Calculated properties

(101) face of α-cristobalite (SiO2) bearing 4.9 single silanols (≡Si–OH) per square nanometre, reaction O-SnCl3* + NH3 → O-SnCl2(NH2)* + HCl (co-reactant's ligand exchange; following O-H* + SnCl4 → O-SnCl3* + HCl; the grafted Sn is bonded to one O of the surface), 1.63 nm² supercell
functional: r2SCAN+rVV10
TS bond length of the new Sn-N bond: 2.04 Å
TS bond length of the new H-O bond: 1.03 Å
TS bond length of the new H-Cl bond: 1.40 Å
TS bond length of the scissile N-H bond: 1.64 Å
TS bond length of the scissile O-H bond: 1.43 Å
TS bond length of the scissile Sn-Cl bond: 3.39 Å